Calculations on orthorhombic CaCuZn [#44] with DFT-r2SCAN yield a worst-axis ρ_0λ of 18.4 ×10⁻¹⁶ Ω m². With DFT-r2SCAN, we obtain for V3W2Si3 [Ibam] a worst-axis ρ_0λ of 22.9 ×10⁻¹⁶ Ω m². With DFT-r2SCAN, we obtain for trigonal RuIrPd [#156] a worst-axis ρ_0λ of 12.5 ×10⁻¹⁶ Ω m². With r²SCAN+rVV10, we obtain for rhombohedral Sb₃AsTe₃ [#166] a worst-axis ρ_0λ of 895 ×10⁻¹⁶ Ω m². Calculations on orthorhombic Mg₃NiIn [#51] with DFT-r2SCAN yield a worst-axis ρ_0λ of 20.2 ×10⁻¹⁶ Ω m². With r²SCAN+rVV10, we obtain for La8GeSb5 [I-4] a worst-axis ρ_0λ of 37.4 ×10⁻¹⁶ Ω m². Calculations on hexagonal La₆CoGa₂ [#189] with DFT-r2SCAN yield a worst-axis ρ_0λ of 30.4 ×10⁻¹⁶ Ω m². Calculations on Mg4Hf [I4/mmm] with DFT-r2SCAN yield a worst-axis ρ_0λ of 28.2 ×10⁻¹⁶ Ω m². With DFT-r2SCAN, we obtain for hexagonal Ta₄GaC₂As [#187] a worst-axis ρ_0λ of 47.8 ×10⁻¹⁶ Ω m². Calculations on monoclinic Tl₃Cr₂UTe₆ [#12] with r²SCAN+rVV10 yield a worst-axis ρ_0λ of 120 ×10⁻¹⁶ Ω m² and a current spin polarization of 83 %. Calculations on tetragonal CaIrAl₅ [#123] with DFT-r2SCAN yield a worst-axis ρ_0λ of 25.0 ×10⁻¹⁶ Ω m². With DFT-r2SCAN, we obtain for tetragonal Pt₄Cu₃Ga [#139] a worst-axis ρ_0λ of 11.7 ×10⁻¹⁶ Ω m².